With r2SCAN+rVV10, we obtain for AlMe2Cl adsorbed on bare monoclinic ZrO2(-111) (adsorbed without dissociation, 0.75/nm²) a length of the shortest adsorbate-to-surface C-Zr bond of 2.85 Å, a length of the shortest adsorbate-to-surface Cl-Zr bond of 2.72 Å, a length of the shortest adsorbate-to-surface Al-O bond of 1.76 Å, a maximum change in Al–Cl bond length upon adsorption of 0.184 Å, a maximum change in Al–C bond length upon adsorption of 0.073 Å and a maximum change in C–H bond length upon adsorption of 0.010 Å.